DFT results

Q: What does DFT-r2SCAN give for Mg<sub>4</sub>Pd<sub>15</sub>Zn [P4/mmm, tetragonal]?
A: The smallest palladium–palladium separation d<sub>min</sub> is 2.72 Å, the Pd–Zn nearest-neighbor distance is 2.72 Å and the Mg–Pd nearest-neighbor distance is 2.77 Å.

Task: estimate the r2SCAN+U+rVV10 result for SrMnInBr<sub>5</sub> [C2/c, monoclinic].
Answer: mean Sr Bader volume 19.5 Å3, mean Mn Bader volume 15.2 Å3, mean In Bader volume 34.1 Å3 and mean Br Bader volume 43.0 Å3

Task: estimate the DFT-r2SCAN result for Sr<sub>4</sub>RhSb [C2/c, monoclinic].
Answer: Sr–Rh nearest-neighbor distance 3.05 Å and Sr–Sb nearest-neighbor distance 3.42 Å

Q: What does r2SCAN shifted to the HSE06 gap with spin–orbit coupling give for Cs<sub>2</sub>Pd<sub>3</sub>Po<sub>4</sub> [Fmmm, orthorhombic]?
A: The long-wavelength index of refraction is 3.71, the ion-clamped dielectric constant is 13.8, the 589 nm refractive index is 2.62, the double refraction at long wavelengths is 0.226, the Δn(589 nm) is 0.644 and the optical absorption edge at 1 μm⁻¹ (direct transitions only) is 0.72 eV.

Q: What does DFT-r2SCAN give for Pr<sub>5</sub>Co<sub>2</sub>B<sub>6</sub> [R-3m, rhombohedral]?
A: The number of 5d electrons per praseodymium atom in filled states is 2.3, the occupied Pr 5d band centre relative to E<sub>F</sub> is -1.75 eV, the number of 3d electrons per cobalt atom in filled states is 7.8, the occupied Co 3d band centre relative to E<sub>F</sub> is -1.99 eV, the number of 2p electrons per boron atom in filled states is 2.4 and the occupied B 2p band centre relative to E<sub>F</sub> is -4.46 eV.

Task: estimate the r2SCAN+U+rVV10 result for Cs<sub>3</sub>Mn<sub>2</sub>I<sub>8</sub> [R-3m, rhombohedral].
Answer: net magnetization 0.18 T and spin polarization at the Fermi level 100 %

Task: estimate the DFT-r2SCAN result for Ba<sub>3</sub>Pd<sub>8</sub>Ag [R3m, rhombohedral].
Answer: E<sub>form</sub> -0.47 eV per atom

Task: estimate the DFT-r2SCAN result for LiSi<sub>2</sub>BO<sub>6</sub> [P2<sub>1</sub>, monoclinic].
Answer: E<sub>form</sub> -2.85 eV per atom

Task: estimate the DFT-r2SCAN result for Ba<sub>2</sub>Sr<sub>3</sub>Ga<sub>5</sub>Sn [P-6m2, hexagonal].
Answer: E<sub>form</sub> -0.60 eV per atom

In experiments on CuAl2 (I4/mcm), the formation enthalpy is -9.75 kcal/mol (298 K).
Q: What does DFT-r2SCAN give for CuAl<sub>2</sub> [I4<sub>1</sub>/amd, tetragonal]?
A: The E<sub>form</sub> is -0.09 eV per atom.

Task: estimate the r2SCAN+U result for Ac2ZnCrO6 [P4/mmm].
Answer: hole effective mass in the ab plane 0.87 mₑ and effective hole mass along the crystallographic c axis 1.2 mₑ

Task: estimate the r2SCAN+rVV10 result for Rb<sub>6</sub>NbP<sub>4</sub> [P6<sub>3</sub>mc, hexagonal].
Answer: net magnetic moment μ 0.09 Bohr magnetons per atom